gas-phase protolysis SiH(N(CH3)2)3 + CH3OH → Si(N(CH3)2)3(OCH3) + H2
functional: ωB97M-V//ωB97X-D3(BJ)
remark: this method missed its lab check on activation energies
activation enthalpy at 298 K relative to the separated reactants on the singlet surface: 120.5 kJ/mol

gas-phase protolytic ligand exchange between TaBr5 and HN(CH3)2 forming Ta(N(CH3)2)Br4 and HBr
functional: PBE0-D3(BJ)//ωB97X-D3(BJ)
remark: the same calculation in ωB97M-V missed its lab check on activation energies; part of the path wasn't followed, so the barrier may be higher
activation enthalpy at 298 K relative to the separated reactants on the singlet surface: 26.8 kJ/mol

gas-phase oxidative addition Rh(EtCp) + H2O → RhH(EtCp)(OH)
functional: PBE0-D3(BJ)//ωB97X-D3(BJ)
remark: the same calculation in ωB97M-V missed its lab check on activation energies
activation enthalpy at 298 K relative to the separated reactants on the singlet surface: 20.7 kJ/mol

the gas-phase abstraction Mo((CH3)3CN)2Cl2 + OH → Mo(CH3C(CH2)(CH3)N)((CH3)3CN)Cl2 + H2O
functional: ωB97M-V//ωB97X-D3(BJ)
remark: this method missed its lab check on activation energies
ΔH‡ (298 K, doublet path, vs. separated reactants): -8.6 kJ/mol

gas-phase reaction of CpMo(CO)2(allyl) with SiH(CH3)3 to give CpMo(CO)2H and Si(CH2CHCH2)(CH3)3
functional: r²SCAN-D4//ωB97X-D3(BJ)
remark: not checked against measurements
activation enthalpy at 298 K relative to the separated reactants on the singlet surface: 174.7 kJ/mol

the gas-phase abstraction Zn(CH3)2 + NH2 → Zn(CH2)(CH3) + NH3
functional: ωB97M-V//ωB97X-D3(BJ)
remark: this method missed its lab check on activation energies
ΔH‡ (298 K, doublet path, vs. separated reactants): 32.3 kJ/mol

the gas-phase ligand exchange Sn(CH3)4 + SiH2Cl2 → Sn(CH3)3Cl + SiH2ClCH3
functional: r²SCAN-D4//ωB97X-D3(BJ)
remark: not checked against measurements; part of the path wasn't followed, so the barrier may be higher
activation enthalpy at 298 K relative to the separated reactants on the singlet surface: 141.3 kJ/mol

gas-phase reaction Hf(CH3O)3(NH2) + NH3 → Hf(CH3O)2(NH2)2 + CH3OH
functional: ωB97M-V//ωB97X-D3(BJ)
remark: this method missed its lab check on activation energies; the saddle lies below the separated products
activation enthalpy at 298 K relative to the separated reactants on the singlet surface: 23.1 kJ/mol

the gas-phase ligand exchange NbBr5 + SiH2Cl2 → NbHBr4 + SiHBrCl2
functional: PW6B95-D3(BJ)//ωB97X-D3(BJ)
remark: not checked against measurements
activation enthalpy at 298 K relative to the separated reactants on the singlet surface: 50.5 kJ/mol

gas-phase reaction HfCl4 + CH3SH → Hf(CH3S)Cl3 + HCl
functional: PBE0-D3(BJ)//ωB97X-D3(BJ)
remark: the same calculation in ωB97M-V missed its lab check on activation energies; the saddle lies below the separated products
activation enthalpy at 298 K relative to the separated reactants on the singlet surface: 44.8 kJ/mol

gas-phase ligand exchange between TiHBr3 and SiH4 to form TiH2Br2 and SiH3Br
functional: PW6B95-D3(BJ)//ωB97X-D3(BJ)
remark: not checked against measurements; the saddle lies below the separated products
activation enthalpy at 298 K relative to the separated reactants on the singlet surface: 86.2 kJ/mol

gas-phase ligand exchange WH2Cp2 + AlI3 → WHCp2I + AlHI2
functional: PW6B95-D3(BJ)//ωB97X-D3(BJ)
remark: not checked against measurements; the saddle lies below the separated products
activation enthalpy at 298 K relative to the separated reactants on the singlet surface: 16.4 kJ/mol

vapor-phase conversion of GaF3 and GeH3 into GaF2 and GeH3F by an abstraction mechanism
functional: r²SCAN-D4//ωB97X-D3(BJ)
remark: the same calculation in ωB97M-V missed its lab check on activation energies; the saddle lies below the separated products
ΔH‡ (298 K, doublet path, vs. separated reactants): -30.0 kJ/mol

the gas-phase protolysis NbH3Cp2 + CH3OH → NbH3(CH3O)Cp + CpH
functional: PBE0-D3(BJ)//ωB97X-D3(BJ)
remark: the same calculation in ωB97M-V missed its lab check on activation energies
activation enthalpy at 298 K relative to the separated reactants on the singlet surface: 141.5 kJ/mol

gas-phase ligand exchange Al(CH3CH(CH3)O)(CH3)2 + GeH4 → AlH(CH3)2 + GeH3OCH(CH3)2
functional: r²SCAN-D4//ωB97X-D3(BJ)
remark: not checked against measurements; the saddle lies below the separated products
activation enthalpy at 298 K relative to the separated reactants on the singlet surface: 37.8 kJ/mol

gas-phase protolysis NbH3Cp2 + HCOOH → NbH3(HCOO)Cp + CpH
functional: ωB97M-V//ωB97X-D3(BJ)
remark: this method missed its lab check on activation energies; part of the path wasn't followed, so the barrier may be higher
activation enthalpy at 298 K relative to the separated reactants on the singlet surface: 161.0 kJ/mol

gas-phase reaction Ti(OH)3Br + H2O → Ti(OH)4 + HBr
functional: r²SCAN-D4//ωB97X-D3(BJ)
remark: the same calculation in ωB97M-V missed its lab check on activation energies; the saddle lies below the separated products
activation enthalpy at 298 K relative to the separated reactants on the singlet surface: 2.2 kJ/mol

gas-phase ligand exchange Pt(CH3)3Cp + SiH3N(CH3)2 → Pt(N(CH3)2)(CH3)2Cp + SiH3CH3
functional: PBE0-D3(BJ)//ωB97X-D3(BJ)
remark: not checked against measurements
activation enthalpy at 298 K relative to the separated reactants on the singlet surface: 167.0 kJ/mol

gas-phase reaction MoCl3F2 + HF → MoCl2F3 + HCl
functional: PBE0-D3(BJ)//ωB97X-D3(BJ)
remark: the same calculation in ωB97M-V missed its lab check on activation energies; the saddle lies below the separated products
ΔH‡ (298 K, doublet path, vs. separated reactants): -6.5 kJ/mol

the gas-phase ligand exchange Ni(acac)2 + SiH2I2 → Ni(acac)I + SiH2IOC(CH3)(CHC(CH3)(O)), acac: acetylacetonate
functional: r²SCAN-D4//ωB97X-D3(BJ)
remark: not checked against measurements; a ground state's spin is unsure
activation enthalpy ΔH‡ at 298 K for the triplet pathway from isolated reactants: 9.2 kJ/mol

the gas-phase ligand exchange WBr5 + SiH2I2 → WBr4I + SiH2BrI
functional: PBE0-D3(BJ)//ωB97X-D3(BJ)
remark: not checked against measurements; strong spin-orbit coupling is left out
ΔH‡ (298 K, doublet path, vs. separated reactants): 42.3 kJ/mol

gas-phase oxidative addition Ir(hfac)(CO) + N2H4 → Ir(hfac)(NH2)2(CO), hfac: hexafluoroacetylacetonate
functional: ωB97M-V//ωB97X-D3(BJ)
remark: this method missed its lab check on activation energies; spin-contaminated
activation enthalpy at 298 K relative to the separated reactants on the singlet surface: -6.4 kJ/mol

gas-phase ligand exchange between RhCl3 and SiH2Cl2 to form RhHCl2 and SiHCl3
functional: PW6B95-D3(BJ)//ωB97X-D3(BJ)
remark: not checked against measurements; a ground state's spin is unsure
activation enthalpy at 298 K relative to the separated reactants on the singlet surface: -69.6 kJ/mol

the gas-phase protolysis HfCl4 + (CH3)2NNH2 → Hf(CH3N(CH3)NH)Cl3 + HCl
functional: ωB97M-V//ωB97X-D3(BJ)
remark: this method missed its lab check on activation energies; the saddle lies below the separated products
activation enthalpy at 298 K relative to the separated reactants on the singlet surface: 7.7 kJ/mol

formation of OsO3(OH)I from OsO4 and HI via gas-phase addition
functional: PW6B95-D3(BJ)//ωB97X-D3(BJ)
remark: not checked against measurements
activation enthalpy at 298 K relative to the separated reactants on the singlet surface: 79.0 kJ/mol

GeH4 + SiHCl → GeH3SiH2Cl (insertion, gas phase)
functional: r²SCAN-D4//ωB97X-D3(BJ)
remark: the same calculation in ωB97M-V missed its lab check on activation energies; a lower saddle may exist
activation enthalpy at 298 K relative to the separated reactants on the singlet surface: -17.4 kJ/mol

gas-phase protolysis of the Ta–Cp bond in TaCp(CO)4 by CH3OH, giving Ta(CH3O)(CO)4 + CpH
functional: ωB97M-V//ωB97X-D3(BJ)
remark: this method missed its lab check on activation energies
activation enthalpy at 298 K relative to the separated reactants on the singlet surface: 121.8 kJ/mol

gas-phase ligand exchange between RhCl3 and SiH2I2 to form RhCl2I and SiH2ClI
functional: PBE0-D3(BJ)//ωB97X-D3(BJ)
remark: not checked against measurements; a ground state's spin is unsure
activation enthalpy at 298 K relative to the separated reactants on the singlet surface: -61.3 kJ/mol

the gas-phase ligand exchange SiBr4 + SiH(CH3)3 → SiHBr3 + SiBr(CH3)3
functional: PW6B95-D3(BJ)//ωB97X-D3(BJ)
remark: not checked against measurements
activation enthalpy at 298 K relative to the separated reactants on the singlet surface: 146.1 kJ/mol

the gas-phase protolysis NbBr5 + CH3CH(CH3)OH → Nb(CH3CH(CH3)O)Br4 + HBr
functional: PBE0-D3(BJ)//ωB97X-D3(BJ)
remark: the same calculation in ωB97M-V missed its lab check on activation energies
activation enthalpy at 298 K relative to the separated reactants on the singlet surface: -11.5 kJ/mol

vapor-phase conversion of Al(CH3)2Cl and NH2 into Al(CH2)(CH3)Cl and NH3 by an abstraction mechanism
functional: PW6B95-D3(BJ)//ωB97X-D3(BJ)
remark: the same calculation in ωB97M-V missed its lab check on activation energies; the saddle lies below the separated products
ΔH‡ (298 K, doublet path, vs. separated reactants): -39.1 kJ/mol

abstraction Si(CH3)4(g) + Cl(g) → Si(CH2)(CH3)3(g) + HCl(g)
functional: CCSD(T)//ωB97X-D3(BJ)
remark: the same calculation in ωB97M-V missed its lab check on activation energies; the saddle lies below the separated products
ΔH‡ (298 K, doublet path, vs. separated reactants): -8.7 kJ/mol